Calculated properties

Crystal	System	Theory	Remark	Lower principal in-plane strain from the bulk's lattice (positive if tensile) [%]	Higher principal in-plane strain from the bulk's lattice (positive if tensile) [%]	Energy gained by relaxing the in-plane lattice [meV per cation]
vacuum-separated ZrO2 (-101) slab containing 8 cation layers and constructed from the monoclinic structure (space group P21/c)	uncapped, lattice free to relax in plane, pre-relaxation areas	r²SCAN+rVV10	not checked against measurements	-1.32	1.86	12.1
free-standing (110)-oriented film of polar orthorhombic HfO2 (Pmn21, 5 cation layers thick)	lattice allowed to relax in the film plane, areas evaluated as cut, nothing adsorbed, axes of the 3.4 × 5.1 × 3.8 Å cell	r²SCAN+rVV10	not checked against measurements; the film left that phase as it relaxed, and what it became depends on the search	-8.31	-2.14	80.9
vacuum-separated Hf0.5Zr0.5O2 (001) slab containing 6 cation layers and constructed from the monoclinic structure (space group P21/c)	alternate-plane Hf/Zr ordering, with in-plane lattice relaxation, areas of the bulk-truncated slab, bare surfaces	r²SCAN+rVV10	not checked against measurements; the film left that phase as it relaxed, and what it became depends on the search	-7.54	6.17	135.6